First-principles data

crystal & functional & ΔH_rxn(298 K) [eV] \\
\hline
reaction 5 Ti(CH3)Cl3(g) + 18 SiH3N(CH3)2(g) → Ti5Si3(s) + 18 CH3NCH2(g) + 15 SiH3Cl(g) + 11 H2(g) + 5 CH4(g) & CCSD(T) with measured sublimation enthalpies and rev-vdW-DF2's formation energy of the solid & 19.26 \\